DFT results

When orthorhombic TaNd3O7 (Cmcm) is calculated with r2SCAN, the Ta-site V_zz is 29.3 ×10²¹ V/m², the η_Q(Ta) is 0.48, the unsigned quadrupole coupling constant (QCC) of Ta is 2249 MHz and the max. NQR freq. (Ta) is 470 MHz.
We ran r2SCAN+rVV10 shifted to the HSE06 gap on Cs2SnIBrCl2 (I4mm) and found that its calculated absorption onset energy minus bandgap is 0.00 eV, its direct absorption onset at α = 10 μm⁻¹ is 3.09 eV, its direct-transition absorption coefficient α(589 nm) is 5.6 per μm and its η_max of an ideal 0.5 μm thick solar cell (direct transitions only) is 22.1 %.
When hexagonal Al6Pd4Ca (P-6m2) is calculated with r2SCAN, the bulk modulus is 119 GPa.
When orthorhombic Nd2LiHO3 (Immm) is calculated with r2SCAN, the unsigned quadrupole coupling constant (QCC) of H is 0.017 MHz and the max. NQR freq. (H) is 0.013 MHz.
We ran r2SCAN+rVV10 on tetragonal ScLa4Te5 (I4/mmm) and found that its ⟨V_Bader⟩(La) is 24.5 Å^3, its ⟨V_Bader⟩(Sc) is 14.3 Å^3 and its ⟨V_Bader⟩(Te) is 41.8 Å^3.
We ran r2SCAN+rVV10 shifted to the HSE06 gap on monoclinic BiTm2Rb3S6 (C2/m) and found that its index of refraction at 589 nm for light polarized perpendicular to the ab-plane is 2.33, its refractive index n along [010] at λ = 589 nm is 2.50 and its refractive index n_a at 589 nm is 2.50.
We ran r2SCAN on orthorhombic InCuLi2F8 (Cmmm) and found that its atomic volume is 11.2 Å³ per atom.
We ran r2SCAN+rVV10 on C10H14N2NiO6 (P21) and found that its nearest-neighbour bond length d(Ni–O) is 2.02 Å.
We ran r2SCAN+rVV10 on monoclinic La6Ge2Sb3Te (C2/m) and found that its partial DOS of Te 5s states at E_F per eV and Te atom is 0.001 and its partial DOS of Te 5p states at E_F per eV and Te atom is 0.070.
When cubic GaBeFeV (F-43m) is calculated with r2SCAN, the solar energy absorption of an opaque layer is 42 %, the luminous transmittance of a 10 nm thick film is 18 % and the ⟨ε_2^inter⟩ (800–2500 nm) is 43.
When tetragonal ZnPd6As (P4/mmm) is calculated with r2SCAN, the occupation n_4p per As atom is 3.2 and the occupied As 4p band centre relative to E_F is -4.90 eV.
We ran r2SCAN on monoclinic SnAlPt2Sr (P21/m) and found that its interband imaginary permittivity ε″ at 0.5 eV is 75, its interband imaginary permittivity ε″ at 0.75 eV is 51, its interband imaginary permittivity ε″ at 1 eV is 33, its interband imaginary permittivity ε″ at 1.25 eV is 20, its interband imaginary permittivity ε″ at 1.5 eV is 17 and its interband imaginary permittivity ε″ at 2 eV is 11.